Simulation summary

| Crystal | Method | Result |
|---|---|---|
| junction between In0.6875Al0.25Ga0.0625As and Al0.1875Ga0.8125As0.6875Sb0.3125 (substrate: GaP0.3125Sb0.6875(001)) | HSE06 + spin-orbit coupling | electron barrier from the first layer into the second 0.319 eV; hole barrier from the first layer into the second -0.350 eV; calculated first layer's gap 0.907 eV; calculated second layer's gap 0.877 eV |
| Cu(001) on RuO2(110) (rutile structure) | r2SCAN+rVV10 | work of separation 2.18 J/m²; work of adhesion (at most twice the metal's surface energy) 2.18 J/m²; contact angle 86 degrees; spacing 1.36 Å |
| MoSi2(001) (I4/mmm) on TaC(100) (Fm-3m) | r2SCAN+rVV10 | work of separation 3.60 J/m²; shortest distance across 1.89 Å; contact potential 0.94 eV |
| Sc5Si3 on CdTe(001) | r²SCAN | interface energy -0.24 J/m² |